Simulation summary

Task: estimate the PBEsol result for an isolated Co adatom on Ru(0001) with 25% Zn in the top layer (remark: the added element's arrangement is assumed).
Answer: nearest Ru neighbor distance at the minimum-energy binding site 2.31 angstrom, perpendicular height over the clean surface's highest atom, in the most favorable site 1.36 angstrom, Bader charge q in the most favorable site 0.08 e and adatom spin moment magnitude (Hirshfeld) at the preferred adsorption site 1.56 μB